DFT results

KScRu$_2$O$_6$ (Imm2) by r2SCAN => density of states within about 0.2 eV of the Fermi level 0.294 states/eV per atom, spin polarisation near the Fermi level -99.81 %, largest spin moment on one atom 1.178 μB
(11$\bar{2}$0)-oriented LaAgSeTe surface (R$\bar{3}$m), 4.7 Å film by LDA => calculated band gap 1.45 eV
Sr$_2$ZnO$_3$ (Immm) by HSE06 => lattice constant a 3.480 Å, lattice constant b 3.976 Å, lattice constant c 12.96 Å
HfTi2Te6 (P-31m), sheet, 1 layer by SCAN+rVV10 (remark: doubtful) => work function 4.90 eV
Cu2ZnSiS4 (Pmn21) by LDA (remark: doubtful: it includes the strain energy of another functional's geometry) => energy of formation -0.65 eV per atom
V$_2$Al$_3$ (Cmcm) by TM (remark: doubtful: it includes the strain energy of another functional's geometry) => energy of formation -0.13 eV per atom
potassium tritelluride (Pnma), $\mathrm{Ra_{K}}$, 1 in 16 by r2SCAN+D3(BJ) => substitution energy -1.22 eV
C15 NbCr2 (Fd-3m), Sc substituting for Nb, 1 in 8 by vdW-DF-cx => density of states within about 0.4 eV of the Fermi level 1.002 states/eV per atom
TaNbO5 (P2/m), neutral Nb interstitial, 28-atom cell, from the pure elements by PET-OMat-S (machine-learned potential) => defect formation energy 0.71 eV
AlSCl (P3m1), atomically thin sheet, 1 layer by HSE06+D3 => cleavage energy 0.19 J/m²
Ga$_3$AlP$_3$As (Pm) by HSE06 => calculated widest gap near the Fermi level 1.972 eV, calculated gap between filled and empty levels 1.972 eV
V2O5 (Cc) by PBEsol+DMFT => largest lasting moment of a d shell in the paramagnet 0.000 μB, largest instantaneous moment of a d shell 1.466 μB